{"formula": "bixbyite O₃Y₂", "case": "germanium–nitrogen defect pair (Ge_Y–N_O), charge -1, spin 1/2, on the Y site with 6 O at a mean 2.28 Å, about C1 symmetry, nucleus: O with 3 Y at 2.13 to 2.22 Å, 2.98 Å from the atom with the most spin", "xc": "DD-PBE0 on HSE06 geometries", "remark": "this charge is never the stable one", "¹⁷O hyperfine coupling (Axx + Ayy + Azz)/3 [MHz]": -34.6, "A_dip(¹⁷O) (A∥ = A_iso + 2A_dip) [MHz]": -7.53, "¹⁷O quadrupole coupling constant [MHz]": -1.48, "site spin magnetisation (Voronoi-cell integration) [electrons]": 0.062}
{"formula": "tungsten on the hafnium site near the a-HfO₂/1L-WS₂ interface", "case": "2.3 Å into the amorphous HfO2 from interface 1, at a site bonded to 6 O, Fermi level at the VBM of monolayer WS2, against bcc W and hcp Hf", "xc": "HSE06+D3(BJ)", "remark": "one site in one model; not converged with the cell's size; a hybrid's energy for a metal is a doubtful reference; not checked against measurements", "ΔEf, charge state +2 [eV]": 1.49}
{"formula": "SiH₃CH₃* dissociation to SiH₂CH₃* + H* over Si-precovered, Si-terminated Mo₃Si(110) (8.9 adatoms/nm²)", "case": "1.35 nm² of surface per periodic cell", "xc": "harmonic transition-state theory on r²SCAN+rVV10//rev-vdW-DF2", "remark": "the same calculation in rev-vdW-DF2 missed its lab check on clean surfaces' barriers; the barrier may be too low, as DFT didn't follow the whole path", "lg(k_fwd/s⁻¹) at 200 °C": 8.9, "lg(k_fwd/s⁻¹) at 300 °C": 9.4, "lg(k_fwd/s⁻¹) at 400 °C": 9.8, "log10 of the reverse rate coefficient in s⁻¹ per surface site at 300 °C, for unit coverages of the reacting species": 0.1, "log10 of the reaction probability per incident gas molecule at 300 °C": -2.3}
{"formula": "A-type La₂O₃", "case": "sulfur interstitial defect (Sᵢ), most stable configuration on the diffusion path", "xc": "PBEsol", "remark": "a rival form or path lies close; not checked against measurements", "minimum eigenvalue of the elastic dipole tensor P(q = +2), electron chemical potential at the VBM (positive for a defect that expands the host) [eV]": 9.4, "middle eigenvalue of the elastic dipole tensor, charge state +2, EF at the valence band maximum (positive for lattice expansion) [eV]": 10.9, "maximum eigenvalue of the elastic dipole tensor Pij for q = +2 and EF = E_VBM (positive = expansive) [eV]": 20.7}
{"formula": "initially clean Au(100) after adsorption of 3.0 I atoms per nm²", "case": "removal of one surface atom as Au(g), simulation cell with a 1.34 nm² cross-section parallel to the surface", "xc": "rev-vdW-DF2//r²SCAN+rVV10", "remark": "not checked against measurements; an upper bound", "removal energy of the most easily removed site found, with surface species providing any ligands [eV]": 3.36}
{"formula": "CH₃CH(CH₃)OH(ads) → CH₃C(CH₃)OH(ads) + H(ads) on Ru(0001) with 1.3 nm⁻² of preadsorbed 1,5-cyclooctadiene", "case": "1.59 nm² cell, cod: 1,5-cyclooctadiene", "xc": "r²SCAN+rVV10//rev-vdW-DF2", "remark": "the same calculation in rev-vdW-DF2 missed its lab check on clean surfaces' barriers; the clean surface's cell may differ in width", "coverage-induced shift of the transition-state energy from its clean-surface value, both relative to the gas phase [eV]": 0.22}
{"formula": "aqueous oxidation of the Si-Si bond of SiH2-SiH2 in the ring SiH2(SiH2)4 (a cluster model of amorphous silicon) by H2O2", "case": "stepwise oxidation mechanism, 3 additional explicit waters, etchant concentration 1 mol/L", "xc": "PBE0-D3(BJ)/SMD//B3LYP-D4", "remark": "this method missed its lab check", "G_rel of the reactant complex (RC) at 25 °C, with the infinitely separated reactants set to zero [kJ mol⁻¹]": 32.2, "ΔG(separated reactants → intermediate adduct) at 25 °C [kJ mol⁻¹]": 94.1, "free energy of the second transition state (Si–O bond forming, Si–Si and O–O bonds breaking, hydrogen transfer) with respect to the isolated reactants at 25 °C [kJ mol⁻¹]": 117.3, "free energy of the product complex with respect to the isolated reactants at 25 °C [kJ mol⁻¹]": -442.4}
{"formula": "4-layer stack of GaS in AbbA CaaC BccB CbbC stacking", "case": "sites labeled bottom to top, uppercase for anions and lowercase for cations", "xc": "r²SCAN+rVV10", "perpendicular separation of neighbouring atomic planes across the gap between layers 1 and 2 from the bottom [Å]": 3.186, "perpendicular separation of neighbouring atomic planes across the gap between layers 2 and 3 from the bottom [Å]": 3.181, "perpendicular separation of neighbouring atomic planes across the gap between layers 3 and 4 from the bottom [Å]": 3.208}
{"formula": "thermal ALD cycle TiF₄ → purge → SiH₄ → purge → H₂ → purge for Ti₅Si₃ on the Si/Ti-terminated (0001) surface of Ti₅Si₃", "case": "doses: 10 Pa for 2 s then 100 Pa for 10 s then 100 Pa for 10 s, with 5 s purges", "xc": "a mean-field microkinetic model on RPBE//rev-vdW-DF2 (worse than guessing on published processes)", "remark": "this model missed its lab check; some by-products' volatility is assumed; self-limited growth, off the film's composition", "net growth per cycle (GPC) of Si at 300 °C [atoms/nm²]": 1.2, "net growth per cycle (GPC) of Ti at 300 °C [atoms/nm²]": 0.58}
{"formula": "a-InZnO (In:Zn = 1:3)", "case": "Zn atom (bonded to 4 O at 1.96 to 2.04 Å) (the lower in coupling of 2 such), undefected host, quenched structure no. 6", "xc": "LAK on r²SCAN geometries", "remark": "such values missed their lab check; a learned potential made the glass", "⁶⁷Zn quadrupolar coupling constant C_Q [MHz]": -18.8}
{"formula": "W2C", "sg": "P-31m", "case": "interstitial Au", "xc": "RPBE on r²SCAN geometries", "remark": "not checked against measurements", "E_sol(Au) vs. bulk Au [eV]": 6.05}
{"formula": "amorphous In-Ga-Zn oxide (In:Ga:Zn = 4:1:1)", "case": "In atom (bonded to 5 O; 3.19 Å from the defect) at an O vacancy holding two H (charge +2; as one H on metal and a hydroxyl; the missing O was bonded to 3 In; nearest metals In at 2.1 Å, In at 2.1 Å, In at 2.2 Å, In at 3.0 Å and In at 3.5 Å)", "xc": "HSE06 on r²SCAN geometries", "remark": "such values missed their lab check, which had only other elements; a learned potential made the glass; the structure isn't a minimum in HSE06", "C_Q(¹¹⁵In) [MHz]": 257}
{"formula": "Cu(111) substrate under thermal ALD cycles of [Cu(Me-amd)]2 followed by H₂O", "case": "doses: 10 Pa for 2 s then 100 Pa for 10 s, with 5 s purges, Me-amd: N,N'-dimethylacetamidinate", "xc": "a mean-field microkinetic model on rev-vdW-DF2 (worse than guessing on published processes)", "remark": "this model missed its lab check; the precursor already loosens a ligand as it lands; the model has no sink for the precursor's carbon, so any that stays limits growth; no growth of Cu; that may be false, as this functional puts deposition too far uphill", "net growth per cycle (GPC) of Cu at 100 °C [atoms/nm²]": 0.074}
{"formula": "Ga/V co-substituted Pca2₁ ZrO₂ (Ga on 3.12% of cation sites, V on 3.12% of cation sites)", "case": "zero stress, one Zr₃₀GaVO₆₄ SQS supercell, coherent switching path through the t-phase", "xc": "LDA", "remark": "not checked against measurements", "transition-state energy for polarization switching, relative to the initial polar state [meV per formula unit]": 21.2, "reaction energy of polarization switching, E_final − E_initial, without dopant rearrangement [meV per formula unit]": 3.2, "half the switched polarization along c [μC/cm2]": 50.6}
{"formula": "hexagonal B₂Ti", "sg": "#191", "case": "vacancy-mediated migration of scandium, substitutional on the Ti site, paired with a Ti vacancy, chemical potentials limited by the elemental phases or spontaneous vacancy formation, competing compounds neglected", "xc": "optB86b-vdW on r²SCAN geometries", "remark": "the same calculation in r2SCAN missed its lab check; may not be converged with the cell's size; diffusion in real samples may be far faster", "diffusion activation energy at the equilibrium vacancy concentration under Ti-rich conditions [eV]": 11.33, "diffusion activation energy at the equilibrium vacancy concentration under B-rich conditions [eV]": 8.04}
{"formula": "tetragonal SiTa₂", "sg": "#140", "case": "isolated [001] wire in vacuum, 0.49 nm in diameter,, 6-atom Ta₄Si₂ repeat unit, axial transport at 300 K", "xc": "RPBE on rescaled r²SCAN geometries", "remark": "not checked against measurements; very sensitive to the Fermi level; run without spin, though it may be magnetic", "Sharvin conductance [G₀]": 0.973, "ballistic conductance per unit area [×10¹⁵ S/m²]": 0.389, "(G_bal/A)/(G_bal/A)_bulk": 0.783, "ratio of electrical conductivity to that of the bulk for a common constant relaxation time": 0.453}
{"formula": "bare molybdenum (110) substrate", "case": "band of the bend of CH bonded to two C and Mo (mixed with the C-C stretch of CH bonded to two C and Mo; the higher in wavenumber of 2 such; one mode per cell) at the reacting site before the step C5H5* + H* → CpH (earlier: CpH dissociates at a bond to H), cell covering 1.1 square nanometres", "xc": "PBEsol", "remark": "not checked against measurements", "integrated IR absorption intensity per cell, polarised along the surface normal [km/mol]": 0.0}
{"formula": "GaAl7N8", "sg": "Cm", "case": "Pt on Ga's site, an ordered alloy", "xc": "r2SCAN", "dNN(Pt–N) at q = -3 [Å]": 2.11, "off-centre displacement of the Pt atom at charge -3 [Å]": 0.59}
{"formula": "bare iridium (111) substrate", "case": "band of the antisymmetric C-H stretch of CH3 bonded to N (the highest in wavenumber of 3 such; 2 modes per cell) at the reacting site after the step Ti(NMe2)4 → Ti(NMe2)3* + NMe2*, cell covering 1.0 square nanometres", "xc": "r²SCAN+rVV10", "remark": "such values missed their lab check in r2SCAN+rVV10; the product may have lower forms", "harmonic freq. (intensity-weighted avg.) [cm-1]": 3132, "Morse estimate of the anharmonic vibrational wave number [cm-1]": 2997, "harmonic wavenumber after deuteration (H → D) [cm-1]": 2314}
{"formula": "interstitial Rh in amorphous ZrO₂", "case": "mean of per-cell minimum-energy sites", "xc": "DD-PBE0 on r²SCAN geometries", "remark": "not checked against measurements; a learned potential made the glass", "(3+/2+) level relative to the valence band maximum [eV]": 2.69, "(2+/+) level relative to the valence band maximum [eV]": 3.02, "(+/0) level relative to the valence band maximum [eV]": 3.84, "(0/-) level relative to the valence band maximum [eV]": 3.96}
{"formula": "adsorbate-free Ge(100) with buckled Ge-Ge dimers in a p(2×2) arrangement", "case": "Al atom (in C4H10Al; bonded to 2 C, and to Ge of the surface) of reacted AlEt3 (split into C4H10Al (on Ge) and C2H5 (on Ge)), coverage 0.78 × 10¹⁴ cm⁻²", "xc": "r²SCAN ΔSCF on r²SCAN+rVV10 geometries", "remark": "not checked against measurements; other products may be lower", "ΔBE(Al 2p3/2) relative to Al bound to 3 C in TEAl vapor [eV]": -1.10, "initial-state part of the Al 2p3/2 shift (relative to Al bonded to 3 C in gaseous AlEt3) [eV]": 1.33, "final-state (screening) part of the Al 2p3/2 shift (relative to Al bonded to 3 C in gaseous AlEt3) [eV]": -2.43}
{"formula": "tetragonal F₂Mg", "sg": "#136", "case": "rutile-type, [001] uniaxial tension, all other stress components relaxed", "xc": "r2SCAN", "dilatation at 1% applied strain in tension [%]": 0.4, "dilatation at 2.5% applied strain in tension [%]": 1.1, "dilatation at 5% applied strain in tension [%]": 2.2, "dilatation at 7.5% applied strain in tension [%]": 3.3, "dilatation at 10% applied strain in tension [%]": 4.5, "dilatation at 12.5% applied strain in tension [%]": 5.7}
{"formula": "amorphous indium gallium zinc oxide with an atomic ratio of In:Ga:Zn = 10:1:1", "case": "O atom (bonded to 3 In and 1 Ga; 3.46 Å from the defect) at an O vacancy (charge 0; the missing O was bonded to 2 Ga and 1 Zn; nearest metals Ga at 1.5 Å, Ga at 1.7 Å, Zn at 2.1 Å, Ga at 3.2 Å and In at 3.5 Å)", "xc": "LAK on r²SCAN geometries", "remark": "such values missed their lab check; a learned potential made the glass; it may ionize in a larger cell", "¹⁷O quadrupole coupling constant (C_Q) [MHz]": 3.37}
{"formula": "amorphous In-Ga-Zn oxide (In:Ga:Zn = 3:2:1)", "case": "In atom (bonded to 5 O; 2.92 Å from the defect) at an O vacancy holding two H (charge 0; as two H on metals; the missing O was bonded to 3 In and 1 Ga; nearest metals In at 2.1 Å, Ga at 2.2 Å, In at 2.4 Å, In at 2.4 Å and Ga at 3.7 Å)", "xc": "HSE06 on r²SCAN geometries", "remark": "such values missed their lab check, which had only other elements; a learned potential made the glass; the sign means little, as η is near 1", "C_Q(¹¹⁵In) [MHz]": 198}
{"formula": "a-InGaO (In:Ga = 1:2)", "case": "O atom (bonded to 2 In and 2 Ga; 3.93 Å from the defect) at an O vacancy (charge +2; the missing O was bonded to 1 In and 2 Ga; nearest metals Ga at 2.1 Å, Ga at 2.4 Å, Ga at 2.8 Å, In at 3.2 Å and Ga at 3.4 Å)", "xc": "r2SCAN", "remark": "not checked against measurements; a learned potential made the glass; includes a lasting rearrangement of the glass; without the cell's charged background, about 0.2 eV higher per unit of positive charge; with the core hole its sign may differ", "O 1s binding energy shift without final-state effects, relative to the O average in the defect-free film [eV]": 0.21, "O 1s BE shift (initial state only, same atom, defective minus pristine) [eV]": 0.27}
{"formula": "SiH₃Cl* → SiH₂Cl* + H* step on Si-terminated t-MoSi₂(112) at a (CH₃)₃CN precoverage of 2.4 nm⁻²", "case": "1.65 nm² of surface per periodic cell", "xc": "harmonic transition-state theory on optB88-vdW//rev-vdW-DF2", "remark": "the same calculation in rev-vdW-DF2 missed its lab check on clean surfaces' barriers", "lg(k_fwd/s⁻¹) at 200 °C": 4.4, "lg(k_fwd/s⁻¹) at 300 °C": 5.5, "lg(k_fwd/s⁻¹) at 400 °C": 6.3, "log10 of the reverse rate coefficient in s⁻¹ per surface site at 300 °C, for unit coverages of the reacting species": 0.1, "decadic logarithm of the reactive sticking coefficient at 300 °C in the absence of blocking by the layer": -5.9}
{"formula": "Ni", "sg": "Fm-3m", "xc": "r²SCAN on rescaled PBEsol geometries", "remark": "not checked against measurements", "bulk Sharvin conductance per unit area in the [001] direction at 300 K [×10¹⁵ S/m²]": 1.68}
{"formula": "tetragonal rutile O₂Sn", "case": "nitrogen–zinc defect pair (N_O–Zn_Sn), charge +2, spin 1/2, about C1 symmetry, nucleus: Zn with 3 O at 1.86 to 1.91 Å and 1 N at 2.17 Å, part of the defect, 2.17 Å from the atom with the most spin", "xc": "PBEsol on HSE06 geometries", "⁶⁷Zn quadrupolar coupling constant CQ [MHz]": 38.0, "site spin magnetisation (Voronoi-cell integration) [electrons]": 0.041}
{"formula": "bare Pt(111) slab", "case": "C atom (bonded to H, 2 C and Hf; one of 5 alike) of intact adsorbed HfCp(NMe2)3, coverage 0.94 × 10¹⁴ cm⁻²", "xc": "PBEsol ΔSCF on r²SCAN+rVV10 geometries", "remark": "its lab check passed, but had no case like this; the hole is probably overscreened in this small cell; a charge-transfer final state, so the main line may lie higher", "EB(C 1s) (EF = 0, calibrated to one experimental line) [eV]": 285.14}
{"formula": "HfO₄Zr", "sg": "#7", "case": "tantalum–vacancy defect pair (Ta_Hf–V_Hf), polar orthorhombic phase, Hf and Zr in alternate (001) planes, charge -1, atom: Ta with 7 O at 1.95 to 2.19 Å, part of the defect", "xc": "HSE06 ΔSCF on r²SCAN geometries", "remark": "such values missed their lab check, which had only other elements; the frozen core may make Ta's shifts 10 to 20% too large", "Ta 4f core-level binding energy shift relative to substitutional Ta on the Hf site in charge state +1 [eV]": -0.61}
{"formula": "cubic NZr", "sg": "#225", "case": "iridium interstitial defect (Irᵢ)", "xc": "PBEsol on r²SCAN geometries", "remark": "not checked against measurements; it pushes an atom of N off its site", "E_sol(Ir) vs. bulk Ir [eV]": 8.95}
{"formula": "Si(100)-(2×1), with one H on each dimer atom", "case": "reaction Si-H* + Si(OEt)4 → Si-OEt* + SiH(OEt)3 (ligand's swap with surface hydrogen), 1.18 nm² cell", "xc": "r²SCAN+rVV10", "change in outward dipole moment per cell from the initial surface to the transition state [e Å]": 0.28, "q_Hirshfeld(reacting H) at the TS [e]": -0.12, "q_Hirshfeld(reacting O) at the TS [e]": -0.13, "μ_after − μ_before for the surface in this step (per cell, outward component, without any gaseous product) [e Å]": 0.17}